When random substitution of silicon by boron in MoSi$_{2}$ in I4/mmm, #139 (concentration 5% on the silicon sublattice, 3.2 per 100 sites overall) is calculated with r2SCAN on PBEsol geometries, the N(E$_{F}$) is 0.12 states/(eV atom). When the gas-phase dissociative ionization e⁻ + AsCl3 → AsCl2⁺ + Cl + 2 e⁻ is calculated with CCSD(T)//ωB97X-D3(BJ) (remark: not checked against measurements), the 0 K thermochemical limit for the reaction is 11.73 eV. When the Σ67(972)[$\bar{1}$11] symmetric tilt boundary in an fcc Al bicrystal is calculated with RPBE (remark: not checked against measurements), the W$_{sep}$ is 1.34 J m-2. We ran transition-state theory on r2SCAN+rVV10 on the reaction Ru(tmm)(CO)3 → Ru(tmm)(CO)2* + CO (Ru(tmm)(CO)3 = tricarbonyl(trimethylenemethane)ruthenium) at a full inhibitor layer of methanesulfonic acid (bound by MeSO3H + OH* → CH3SO3* + H2O; 3.4 per nm²) on amorphous SiO$_{2}$ surface with an OH density of 4.1 nm⁻² (lateral cell area 1.45 nm², under 10 Pa of gas) (remark: not checked against measurements; from a constrained structure, not a true saddle; one patch of a glass that a learned potential made; the constraint may raise the top; the slab has a lower form; with estimated vibrations) and found that its log10 of the pre-exponential factor for the reaction from the adsorbed state in s⁻¹ at 250 °C is 11.9 and its log k (base 10, k in s⁻¹) for the surface reaction from the adsorbed state at 250 °C is -18.9. We ran PBEsol on rescaled r2SCAN geometries on a free-standing 1.16 nm thick (100) film of Ir in Fm-3m (6 atomic layers) (remark: this method missed its lab check on elements' work functions) and found that its Φ is 5.72 eV. When the recoil ejection of GeH from the surface of hydrogen-terminated germanium (111) surface with one H on each topmost atom (single trajectory, recoil energy 7.214 eV, whole GeH group kicked along the outward surface normal, 3 Ge–Ge bonds to the surface, group's Ge atom 1.55 Å below the topmost atom, 1.25 nm² cell, 0 K) is calculated with r2SCAN molecular dynamics, the net rise of the GeH over the first 167.96 fs is 3.51 angstrom. We ran r²SCAN on a near-interface O vacancy in a-Al$_{2}$O$_{3}$/β-Ga$_{2}$O$_{3}$($\bar{2}$01) (3.3 Å into the β-Ga2O3 from interface 1, total charge +1, reaction: H in the O vacancy → the vacancy + H on a nearby anion) (remark: one path at one site in one model; the products have a lower arrangement; only H's modes are counted; not checked against measurements) and found that its zero-point energy correction to the forward activation energy, with hydrogen is -0.046 eV, its ΔE$_{ZPE}$‡ (forward, D) is -0.033 eV, its ΔE$_{ZPE}$,rev (H) is -0.181 eV, its zero-point correction to the reverse barrier with deuterium is -0.128 eV, its ΔE$_{ZPE}$ (reaction, H) is 0.135 eV and its zero-point energy contribution to ΔE of reaction, with deuterium is 0.096 eV. We ran PBEsol + defect scattering theory on Ni on Al's site in Al3Zr in I4/mmm (the 4c Al site, D023 structure) (remark: not checked against measurements; may not be converged with the cell's size) and found that its Tr(Δρ$_{0}$)/(3c) (c → 0) is 13.4 μΩ cm per at.%. We ran r²SCAN on a Zn atom (neighbours O at 1.89, 1.92 and 2.09 Å; nearest metal Ga at 2.92 Å; 2.3 Å from the defect) at an O vacancy (charge +1; the missing O was bonded to 2 In and 2 Zn; nearest metals In at 1.9 Å, In at 2.3 Å, Zn at 2.3 Å, Zn at 2.4 Å and Zn at 3.4 Å) in amorphous oxide with a metal composition of In:Ga:Zn = 1:3:2 (remark: a learned potential made the glass; this form is never the stable one in HSE06) and found that its s-like net spin within the atom's PAW radius is 0.016 electrons, its p spin population ρ$_{p}$ inside the atom's PAW sphere is 0.015 electrons and its d-projected spin population within the atomic PAW sphere is 0.007 electrons. When BaPtSb in P$\bar{6}$m2, #187 (crystal structure from r2SCAN) is calculated with PBEsol + Boltzmann transport with a constant mean free path (remark: not checked against measurements; without dispersion, so weakly bound layers or chains may lie too far apart), the Δρ$_{⊥}$/ρ$_{0}$ (orbital, averaged over three axes, Bλ = 100 T·nm) is 0.17 %, the Δρ$_{⊥}$/ρ$_{0}$ (orbital, averaged over three axes, Bλ = 1000 T·nm) is 9.2 %, the orbital contribution to the longitudinal magnetoresistance at Bλ = 100 T nm, averaged over x, y and z is 0.068 % and the orbital contribution to the longitudinal magnetoresistance at Bλ = 1000 T nm, averaged over x, y and z is 2.2 %. We ran r2SCAN+rVV10 on r2SCAN geometries on one impact of a neutral 25 eV He atom on clean W(100) (incident along the normal, on a line that passes 0.81 Å from W at the top and 1.67 Å from W 1.5 Å below the top, slab at 0 K) (remark: not checked against measurements; one trajectory, not a mean; too near zero to tell its sign) and found that its net energy change of the relaxed slab plus any departed species at rest, relative to the pristine slab and the free projectile is 0.00 eV. We ran PBE0-D3(BJ) on gaseous ZnMe(OiPr) and found that its magnitude of the dipole moment is 1.24 D, its E$_{HOMO}$ is -7.17 eV, its theoretical HOMO/LUMO gap, ΔE$_{H}$-L is 6.71 eV, its zero-point vibrational energy (ZPVE) is 349.6 kJ mol⁻¹, its standard entropy S° at 298 K is 396 J/(mol K) and its strongest IR band position (harmonic) is 1198 1/cm.